r2SCAN predicts that one C atom captured by the Ru monovacancy in ruthenium dioxide (P4₂/mnm) (C next to 3 O) (remark: run without spin, though r2SCAN would give the crystal moments) has a ħω_min of the three C normal modes (frozen host) of 85 meV, an energy quantum of the second-highest of the three localised carbon vibrations with the host held fixed of 145 meV and a highest C vibrational frequency ħω in the rigid-lattice approximation of 146 meV.